{"formula": "Y2Ir3Al5", "sg": "Cmc21", "xc": "r²SCAN", "mean Bader basin volume (Y) [Å³]": 14.5, "mean Bader basin volume (Ir) [Å³]": 35.0, "mean Bader basin volume (Al) [Å³]": 8.9}
{"formula": "rhombohedral Mg₃Ni₅O₈", "sg": "R3̄m", "xc": "r2SCAN+U", "mean Bader basin volume (Mg) [Å³]": 4.4, "mean Bader basin volume (Ni) [Å³]": 8.5, "mean Bader basin volume (O) [Å³]": 11.5}
{"formula": "tetragonal Sr₂Pt₃Ga₄Sn", "sg": "P4̄m2", "xc": "r²SCAN", "mean Bader basin volume (Sr) [Å³]": 18.2, "mean Bader basin volume (Pt) [Å³]": 27.1, "mean Bader basin volume (Ga) [Å³]": 16.3, "mean Bader basin volume (Sn) [Å³]": 23.7}
{"formula": "VCr6Mn2", "sg": "C2/m", "xc": "r²SCAN", "mean Bader basin volume (V) [Å³]": 11.7, "mean Bader basin volume (Cr) [Å³]": 13.2, "mean Bader basin volume (Mn) [Å³]": 13.8}
{"formula": "tetragonal CoNi₃", "sg": "I4/mmm", "xc": "r²SCAN", "mean Bader basin volume (Co) [Å³]": 10.3, "mean Bader basin volume (Ni) [Å³]": 10.7}
{"formula": "orthorhombic Ba₃Hg₁₀In", "sg": "Immm", "xc": "r²SCAN", "mean Bader basin volume (Ba) [Å³]": 28.3, "mean Bader basin volume (Hg) [Å³]": 29.3, "mean Bader basin volume (In) [Å³]": 24.6}
{"formula": "trigonal CdZrI₆", "sg": "P3̄1m", "xc": "r2SCAN+rVV10", "mean Bader basin volume (Cd) [Å³]": 18.2, "mean Bader basin volume (Zr) [Å³]": 14.2, "mean Bader basin volume (I) [Å³]": 46.9}
{"formula": "tetragonal CuBe₂GaTe₄", "sg": "I4̄2m", "xc": "r2SCAN+rVV10", "mean Bader basin volume (Cu) [Å³]": 16.5, "mean Bader basin volume (Be) [Å³]": 3.2, "mean Bader basin volume (Ga) [Å³]": 17.4, "mean Bader basin volume (Te) [Å³]": 39.1}
{"formula": "SrNiGe2Si", "sg": "I4mm", "xc": "r²SCAN", "mean Bader basin volume (Sr) [Å³]": 17.2, "mean Bader basin volume (Ni) [Å³]": 15.5, "mean Bader basin volume (Ge) [Å³]": 19.6, "mean Bader basin volume (Si) [Å³]": 19.8}
{"formula": "monoclinic triamminetrichlororhodium(III) (Rh(NH₃)₃Cl₃)", "sg": "P2₁/m", "xc": "r2SCAN+rVV10", "mean Bader basin volume (Rh) [Å³]": 12.9, "mean Bader basin volume (N) [Å³]": 13.3, "mean Bader basin volume (H) [Å³]": 3.3, "mean Bader basin volume (Cl) [Å³]": 29.1}
{"formula": "RuPdAl2", "sg": "P4/mmm", "xc": "r²SCAN", "mean Bader basin volume (Ru) [Å³]": 22.8, "mean Bader basin volume (Pd) [Å³]": 20.6, "mean Bader basin volume (Al) [Å³]": 5.4}
{"formula": "monoclinic Gd(CN₂)Cl", "sg": "P2₁/m", "xc": "r²SCAN", "mean Bader basin volume (Gd) [Å³]": 15.2, "mean Bader basin volume (C) [Å³]": 5.3, "mean Bader basin volume (N) [Å³]": 14.4, "mean Bader basin volume (Cl) [Å³]": 23.7}